Compound & Space group & Case & Functional & Remark & Result \\
\hline
Ag8Cu8Hg8CrGe7S32 & I-4, tetragonal & - & r2SCAN meta-GGA & the magnetic order is undecided & largest atom-resolved magnetic moment 2.07 μ_B; magnetization 0.02 T; energy gain of the FM state over the most stable alternative spin configuration -1 meV per magnetic atom \\
NeNi32Ge16Si16 & P1, triclinic & without spin polarization & r2SCAN meta-GGA & - & mean atomic volume 12.7 Å^3/atom \\
InAsO3 & Pnma, orthorhombic & - & r2SCAN meta-GGA & - & incompressibility 124 GPa \\
ZrSn2 intermetallic & Fddd, orthorhombic & - & r2SCAN meta-GGA & - & mean atomic volume 22.8 Å^3/atom \\
Ti2MnOs intermetallic & Fm-3m, cubic & (111) facet & r2SCAN meta-GGA & - & surface energy σ 2.32 J/m² \\
bismuth cadmium beryllium selenide (BiCd24Be7Se32) & P-43m, cubic & - & r2SCAN+rVV10 & - & mass per unit volume 5.53 g/cm3; signed distance to the hull of all other phases (positive above) 64 meV per atom; cohesion energy 3.00 eV atom⁻¹; Fermi-level density of states 0.13 per eV per atom \\
MgCu5 intermetallic & R32, rhombohedral & carbon in an interstitial position (C_i) & r2SCAN meta-GGA & sensitive to the k-mesh & C–host binding energy for a single guest atom -2.06 eV \\
yttrium palladium telluride (Y6PdTe2) & Pnma, orthorhombic & - & r2SCAN+rVV10 & - & mass per unit volume 5.86 g/cm3; signed distance to the hull of all other phases (positive above) 2 meV per atom; cohesion energy 4.88 eV atom⁻¹; Fermi-level density of states 0.64 per eV per atom \\
Zn11Pb intermetallic & I41/amd, tetragonal & - & r2SCAN meta-GGA & - & mass per unit volume 8.02 g/cm3; signed distance to the hull of all other phases (positive above) 26 meV per atom; cohesion energy 1.55 eV atom⁻¹; Fermi-level density of states 0.21 per eV per atom \\
chromium rhodium nitride (Cr2Rh2N) & R-3m, rhombohedral & - & r2SCAN+rVV10 & - & net magnetic moment μ 0.00 μB/atom \\
Sr2GeO4 & Pna21 & - & HSE06 hybrid DFT & - & enthalpy of formation -2.58 eV atom⁻¹ \\
HgCd2Se3 & Cc & - & the study of doping limits (r2SCAN+rVV10, against HSE06's band edges) & - & EC − EF at the n-type doping limit -0.61 eV; VBM-referenced Fermi energy at the hole-doping limit -0.06 eV \\
lanthanum vanadium oxide (LaVO4) & P21/c, monoclinic & (110) facet & r2SCAN meta-GGA & - & E_vac − E_VBM 7.35 eV \\
brannerite-type ZnV2O6 & - & - & r2SCAN+rVV10 & no self-trapped carrier was found & stabilisation energy of the self-trapped hole relative to the delocalised hole 0.00 eV \\
BaAu intermetallic & Pnma, orthorhombic & (001) facet & r2SCAN meta-GGA & - & surface energy σ 0.47 J/m² \\
SrBiO3 & P21/c & (010) surface & r2SCAN meta-GGA & - & surface energy σ 0.71 J/m² \\